Calculated properties

Q: What does r²SCAN give for KLaAg6Sc3SbO12 in P312?
A: The ΔHf is -1.98 eV per atom.

Q: What does r²SCAN give for intermetallic TmFePd6 in P4/mmm (remark: 4f moments left out)?
A: The largest atom-resolved magnetic moment is 3.62 μB, the abs(P(EF)) is 34 % and the energy by which FM order is favored over the best competing order is 64 meV per magnetic atom.

Q: What does r²SCAN give for intermetallic Co5Al in P-62m?
A: The bulk modulus B0 is 203 GPa.

Task: estimate the r²SCAN result for Ruddlesden–Popper Sr3Ti2O7.
Answer: ΔHf -3.40 eV per atom

Q: What does r²SCAN give for AlSbO4 in R32?
A: The volume per atom is 20.3 Å3/atom.

Task: estimate the r²SCAN result for intermetallic MnPtGa4 in R-3m.
Answer: largest atom-resolved magnetic moment 3.28 μB, spontaneous magnetization 0.00 T, abs(P(EF)) 0.00 % and energy by which FM order is favored over the best competing order -27.5 meV per magnetic atom

Task: estimate the r2SCAN+U result for Cu2SiO4 in Fddd.
Answer: volume per atom 10.6 Å3/atom

Task: estimate the r²SCAN result for VCuSi (vanadium copper silicide) in I4/mmm.
Answer: magnetization M 0.00 Bohr magnetons per atom

Task: estimate the r²SCAN result for intermetallic CaMn4Al8 in I4/mmm.
Answer: volume per atom 16.0 Å3/atom

Q: What does r²SCAN give for RuRe2O6 (ruthenium rhenium oxide) in Pbcn?
A: The magnetization M is 0.00 Bohr magnetons per atom.

Task: estimate the r²SCAN result for HfNi3H (hafnium nickel hydride) in Pm-3m (remark: the magnetic order is undecided).
Answer: magnetization M 0.12 Bohr magnetons per atom

Task: estimate the r²SCAN result for SrSe2 (strontium selenide) in I4/mcm.
Answer: volume per atom 27.8 Å3/atom